{"compound": "pristine TiO2-terminated (001) facet of SrTiO3 in its tetragonal phase", "system": "etch step *OH + *OH → *O + H2O(g) (H2O forming from OH and a neighbouring OH; once the site has reacted with 2 HF), A = 1.21 nm² per surface cell", "method": "ωB97M-V//r2SCAN+rVV10", "remark": "not checked against measurements; the initial surface may have a lower form", "ΔE_rxn (to separated products) [eV]": 1.38, "reaction energy with the products still adsorbed [eV]": 0.85}
{"compound": "TaNiB2", "space_group": "No. 62", "system": "r2SCAN cell and atomic positions, with c > a > b", "method": "PBEsol + Boltzmann transport with a constant relaxation time", "remark": "the same calculation in r2SCAN missed its lab check on Hall coefficients for a constant mean free path; a component's sign depends on the scattering that is assumed; so anisotropic that a polycrystal's value can lie far from the mean", "295 K ordinary Hall coeff. (low field, B along a, − for electrons, + for holes) [×10⁻¹⁰ m³/C]": -5.27, "ordinary Hall effect (OHE) coefficient in a weak b-axis magnetic field at 295 K (negative for electrons) [×10⁻¹⁰ m³/C]": 7.07, "295 K low-field ordinary Hall coefficient (B along c, electrons negative, holes positive) [×10⁻¹⁰ m³/C]": 0.347, "low-field ordinary Hall constant at 295 K, averaged over field directions (positive if hole-like) [×10⁻¹⁰ m³/C]": 0.715}
{"compound": "glassy HfOF2", "system": "reaction Hf* + 4 F* + 2 Hhfac(g) → Hf vacancy + HfF2(hfac)2(g) + 2 HF(g) at a top Hf atom (originally bonded to 6 F), A = 1.39 nm² per surface cell", "method": "ωB97M-V//r2SCAN+rVV10", "remark": "r2SCAN+rVV10 missed its lab check on which materials etch; one site of one small amorphous model", "energy of the overall reaction per atom removed [eV]": 2.43}
{"compound": "reaction [SbCl2(OH)(H2O)](aq) ⇌ [SbCl2(OH)2]⁻(aq) + H⁺(aq)", "method": "r2SCAN-D4/SMD//B3LYP-D4 with 12 explicit outer waters", "remark": "the same calculation in ωB97M-V/SMD missed its lab check; the method's mean absolute error on like measurements is 2.6 log units", "ionisation constant pKa at 25 °C": -0.4}
{"compound": "a free-standing (001) film of 6 cation layers cut from monoclinic (P21/c) HfO2", "system": "with 2 HF taken up on each face per 26 Å² cell", "method": "r2SCAN+rVV10", "remark": "not checked against measurements; sensitive to the arrangement of H", "mean bond length of F bound to 1 cation (at the face with the higher vacuum level) [Å]": 1.96, "mean Bader charge of F bound to 1 cation (at the face with the higher vacuum level) [e]": -0.73, "mean bond length of fluorine with 2 cation neighbours on the face of higher vacuum level E_vac [Å]": 2.14, "avg. F Bader charge (bound to 2 cations, higher-E_vac face) [e]": -0.76, "mean bond length of oxygen with 3 cation neighbours on the face of higher vacuum level E_vac [Å]": 2.07, "avg. O Bader charge (bound to 3 cations, higher-E_vac face) [e]": -1.29}
{"compound": "amorphous SiO2 film surface with an areal OH density of 4.1/nm²", "system": "reaction O-H* + MoCl5 → O-MoCl4* + HCl at a full inhibitor layer of 2,2,6,6-tetramethyl-3,5-heptanedione (enol) (bound by Hthd + OH* → C11H19O2* + H2O; 1.4 per nm²), less one molecule per cell,, slab cell with a surface area of 1.45 nm²", "method": "HSE06-D3(BJ)//r2SCAN+rVV10", "remark": "not checked against measurements; from a constrained structure, not a true saddle; one patch of a glass that a learned potential made; the products lie above the transition state; the slab has a lower form", "saddle-point energy relative to the isolated reactants [eV]": -0.74, "ΔE_TS = E_TS(with inhibitor) − E_TS(without inhibitor), best site on each surface [eV]": -0.24}
{"compound": "aqueous cleavage of the Si-O bond of Si(OH)3-OB(OH)3⁻ (a cluster model of borosilicate glass) by water", "system": "associative pathway in pure water, 3 extra explicit H2O", "method": "r2SCAN-D4/SMD//B3LYP-D4", "remark": "this method missed its lab check; the change with temperature is unreliable", "log10 k (Eyring, per bond, k in s⁻¹, 80 °C, pure water)": -1.2, "log10 k (Eyring, per bond, k in s⁻¹, 160 °C, pure water)": -0.3}
{"compound": "TiSi2", "space_group": "No. 70", "system": "Ta dissolved, rich conditions defined by equilibrium with the elemental solids or by vacancy formation energies falling to zero, other intermetallic or compound phases disregarded", "method": "RPBE on r2SCAN geometries", "remark": "not checked against measurements; a lower, disordered structure isn't counted; this route is in doubt", "activation energy for interstitial diffusion at equilibrium under Ti-rich conditions, referenced to the most stable site [eV]": 4.07, "activation energy for interstitial diffusion at equilibrium under Si-rich conditions, referenced to the most stable site [eV]": 5.62}
{"compound": "nitrogen-on-oxygen substitutional defect in InGaZnO4 (amorphous, low density, 5.53 g/cm³)", "system": "charge 0, with N bonded to Ga at 1.92 Å, In at 2.15 Å, In at 2.32 Å, In at 2.32 Å", "method": "r²SCAN", "remark": "a learned potential made the glass", "Bader effective charge of that N [e]": -1.23}
{"compound": "RuAl", "space_group": "No. 221", "system": "vacancy-mediated Pd diffusion, substituting for Ru, as a complex with a vacant Ru site", "method": "optB86b-vdW on r2SCAN geometries", "remark": "not checked against measurements", "solute–vacancy binding energy (positive = attractive) [eV]": 0.12}
{"compound": "layered hexagonal (held flat) GaN with compensating vacancies on 4.17% of the cation sites and compensating vacancies on 4.17% of the N sites", "system": "variable-cell relaxation to zero stress, Ga46N46 supercell", "method": "r²SCAN", "remark": "not checked against measurements", "energy above the wurtzite phase [meV per formula unit]": 376.1}
{"compound": "gas-phase ion-pair formation e⁻ + HfCl(OMe)3 → Hf(OMe)3⁺ + Cl⁻ + e⁻", "method": "ωB97M-V//ωB97X-D3(BJ)", "remark": "not checked against measurements", "thermodynamic threshold (T = 0 K) [eV]": 7.80}
{"compound": "charge-compensated Lu-doped tetragonal ZrO2 (P42/nmc) with Lu on 18.8% of cation sites and vacancies on 4.69% of O sites", "system": "σ = 0, single SQS configuration, Zr26Lu6O61", "method": "LDA", "remark": "the same calculation in r2SCAN+rVV10 missed its lab check; the polar phase is strongly distorted; nearer to cubic than to tetragonal", "energy relative to the polar orthorhombic Pca2_1 phase [meV per formula unit]": -80.4}
{"compound": "MoSe2 (2H, freestanding monolayer) with an in-plane pair of adjacent V_Se defects", "method": "HSE06", "remark": "such values missed their lab check", "trap level E_t − E_v (+/0) [eV]": -0.36, "trap depth E_c − E_t (+/0) [eV]": 2.33, "CTL (+1/0) w.r.t. vacuum [eV]": -6.08, "trap level E_t − E_v (0/−) [eV]": 1.33, "trap depth E_c − E_t (0/−) [eV]": 0.65, "CTL (0/-1) w.r.t. vacuum [eV]": -4.39}
{"compound": "fcc Cu(111) junction with an N areal density of 12 × 10¹⁸ m⁻² between the two Cu leads", "system": "listed bottom first, close-packed rows parallel across the junction, the two leads twinned", "method": "PBEsol", "remark": "the same calculation in r2SCAN missed its lab check; an idealized interface; the parted faces rebuild; a lower structure may exist", "W_sep (weakest cleavage plane) [J/m^2]": 1.77}
{"compound": "the gas-phase reaction BCl2(O2CH) → BHCl2 + CO2", "method": "CCSD(T)//PBE0-D3(BJ)", "remark": "not checked against measurements", "reaction enthalpy at 298 K [kJ/mol]": 59.6}